Simulation summary

According to MACE-MPA-0 (machine-learned potential), ordered Sn0.5Si0.5O2 (F-43m, no. 216) has a volume of 22.9 Å³ per atom.
According to PET-MAD-S 1.6 (machine-learned potential), IrRh7 (Fm-3m) has a volume of 13.8 Å³ per atom.
According to r2SCAN+D4, Au6 Ba2 In1 Tl5 (Pm, no. 6) has a volume of 25.7 Å³ per atom.
At the MACE-MPA-0 (machine-learned potential) level, beta1-Ni3Si (under biaxial strain of -1% in the (110) plane) shows a volume of 10.6 Å³ per atom.